Calculated properties

InGaAl₂N₄ (indium gallium aluminum nitride) (space group R-3m, rhombohedral) by PBEsol on HSE06 bands + spin-orbit coupling → in-plane (ab) hole mobility at 300 K 37.01 cm2/V·s, out-of-plane (c-axis) hole mobility at 300 K 86.80 cm2/V·s, ⟨μh⟩ in the strained plane (300 K) 37.01 cm2/V·s, component of the hole mobility tensor normal to the strained plane at 300 K 86.80 cm2/V·s